First-principles data

HSE06 at r²SCAN's lattice predicts that B_Si–P_Si in low quartz (SiO2) (C1 geometry, q = 0) has a ⟨d(B–O)⟩ over 3 O neighbors of the defect B of 1.373 Å and a shortest P–O bond length at the defect of 1.459 Å.